{"formula": "magnesia", "sg": "Fm-3m, cubic", "case": "point defect H_i, charge +1, no free-carrier scattering, 1e20 defects/cm³", "xc": "PBEsol (partly with r2SCAN force constants) + T-matrix and Boltzmann transport", "remark": "the same calculation in r2SCAN missed its lab check on dopants that give free carriers; the defect's scattering is probably a little low", "κ_L reduction at 300 K [%]": 22, "added lattice thermal resistivity Δ(1/κ_L) at 300 K [m K/kW]": 5.1}
{"formula": "clean W(110)", "case": "surface W atom (bonded to 10 W, and to Cl and Al of the adsorbate; 0.1 Å above the adsorbate-free surface's top heavy atom) beside reacted AlMe2Cl (split into C2H6Al (on W) and Cl (on W)), coverage 0.88 per nm²", "xc": "r2SCAN ΔSCF on r2SCAN+rVV10 geometries", "remark": "its lab check passed, but had no case like this; other products may be lower", "BE(W 4f7/2) relative to the Fermi edge with single-line experimental calibration [eV]": 31.24, "binding energy offset of the tungsten 4f7/2 photoemission peak from the substrate's own peak [eV]": -0.15, "initial-state contribution to the W 4f7/2 core-level shift relative to the substrate peak [eV]": 0.01, "final-state component of the W 4f7/2 CLS (referenced to the substrate line) [eV]": -0.16}